Calculated properties

HSE06 + spin-orbit coupling predicts that mobile electrons in Zn2TeSe (P-4m2) has a Seebeck coefficient S at room temperature and doping concentration 1e+18 cm⁻³ of -244 μV K⁻¹, a Seebeck coefficient S at room temperature and doping concentration 1e+19 cm⁻³ of -88 μV K⁻¹ and a Seebeck coefficient S at room temperature and doping concentration 1e+20 cm⁻³ of -25 μV K⁻¹.
r2SCAN+rVV10 predicts that Sr3Se2S (P-3m1) (at 600 K) has an intragrain lattice thermal conductivity along a for a grain size of 100 nm of 3.2 W/(m·K), a κ_L ∥ b (within one 100 nm grain) of 3.2 W/(m·K) and a single-grain lattice thermal conductivity κ_l (c axis, 100 nm grain) of 2.9 W/(m·K).
r2SCAN + spin-orbit coupling predicts that beta-Cd3TeO6 (remark: The undoped crystal's own electrons and holes change the coefficient by 10 μV/K or more up to 10¹⁸ per cm³ at 900 K, and the second set's often at heavier doping and lower temperature too. Those values hang on the gap, and on giving electrons and holes the same relaxation time. r2SCAN usually makes a gap too narrow. HSE06 gives these bands a gap of 2.44 eV) has an intrinsic carrier concentration at 900 K of 3.3e+16 per cm³.
r2SCAN meta-GGA gives LaOS (Cmce) (calculated at 300 K) a lattice thermal conductivity κ_L in the a direction of 3.8 W/(m·K), a lattice thermal conductivity along [010] of 7.1 W/(m·K) and a κ_L along c of 6.9 W/(m·K).
r2SCAN meta-GGA gives ULiN2 (I41/amd) (calculated at 600 K) a cubic anharmonic force as a percentage of the harmonic force at classical thermal displacements of 18, a percentage contribution of four-phonon processes to the scattering of heat-carrying phonons of 7 and a percentage of lattice thermal conductivity from wave-like tunnelling of 8.
r2SCAN+rVV10 gives Ag2S (P21212) a highest lattice vibrational frequency of 305 cm-1, a frequency of the highest longitudinal optical (LO) mode at the Γ point of 292 cm-1, a ⟨ω_ph⟩ of 134 cm-1, a Debye temp. (from avg. phonon frequency) of 257 K, a width of the largest phonon bandgap of 42 cm-1 and an energy of zero-point lattice vibrations of 24.9 meV atom⁻¹. In the lab, Ag2S (α, monoclinic, P21/c) shows a Debye temperature of 70 K.
r2SCAN + spin-orbit coupling gives electrons in CaGe2O5 (P-1) a Seebeck coefficient S at T = 600 K and doping concentration 1e+18 cm⁻³ of -452 μV K⁻¹, a Seebeck coefficient S at T = 600 K and doping concentration 1e+19 cm⁻³ of -259 μV K⁻¹ and a Seebeck coefficient S at T = 600 K and doping concentration 1e+20 cm⁻³ of -97 μV K⁻¹.
r2SCAN meta-GGA gives FeMo3S4 (P-1) (at 600 K) a lattice thermal conductivity κ_L in the a direction of 0.78 W/(m·K), a lattice thermal conductivity along [010] of 0.98 W/(m·K) and a κ_L along c of 0.86 W/(m·K).
r2SCAN meta-GGA predicts that Nb3Ga2 (P4/mbm) has a bulk resistivity at room temperature of 19.0 micro-ohm cm.
r2SCAN+rVV10 predicts that CsCdBr3 (P63/mmc) has a highest lattice vibrational frequency of 187 cm-1, a ⟨ω_ph⟩ of 84 cm-1, a Debye temp. (from avg. phonon frequency) of 161 K, a width of the largest phonon bandgap of 0 cm-1, an energy of zero-point lattice vibrations of 15.6 meV atom⁻¹ and a specific isochoric heat capacity c_v at T = 298 K of 0.253 J/(g K).
r2SCAN+U and HSE06 predicts that Ba5Mn3O12F (P63/m) has a vibrational frequency with the highest IR intensity of 764 cm-1, an IR intensity of the most intense mode of 5206 km/mol, a total infrared absorption intensity of 12356 km/mol and a frequency of the highest polar LO mode of 853 cm-1.
r2SCAN meta-GGA predicts that Zn4MgO5 (P3m1) (remark: signs depend on the cell's orientation) has a piezoelectric charge constant (d15) of 11.8 pC/N, a piezoelectric charge constant (d22) of -0.1 pC/N, a piezoelectric charge constant (d31) of 6.1 pC/N and a piezoelectric charge constant (d33) of -13.2 pC/N.
r2SCAN meta-GGA gives Y2MoO6 (C2/c) (at 300 K) an intragrain lattice thermal conductivity along a for a grain size of 100 nm of 2.4 W/(m·K), a κ_L ∥ b (within one 100 nm grain) of 2.1 W/(m·K) and a single-grain lattice thermal conductivity κ_l (c axis, 100 nm grain) of 2.9 W/(m·K).
r2SCAN meta-GGA gives Bi2Pd2O7 (Fd-3m) (remark: has imaginary modes) a clamped-ion dielectric permittivity ε(∞) of 10.7, a refr. index of 3.27, an optical anisotropy Δn of 0.000, a sub-gap reflectivity R of 0.283, a clamped-ion polarisability of 25.5 Å³ per formula unit and a frequency of the highest polar LO mode of 599 cm-1.
r2SCAN meta-GGA predicts that Be2Nd2SiO7 (P-421m) has a Frohlich constant for electrons of 2.37, a binding energy of the electron polaron of 179 meV, a polaron mass for electrons of 1.3 mₑ and a mean longitudinal optical phonon energy of 73 meV.
r2SCAN meta-GGA gives IrPTe (P213) a clamped-ion dielectric permittivity ε(∞) of 16.2, a phonon contribution to the static permittivity of 4.42, a refr. index of 4.02, an optical anisotropy Δn of 0.000, a sub-gap reflectivity R of 0.362 and a clamped-ion polarisability of 11.1 Å³ per formula unit.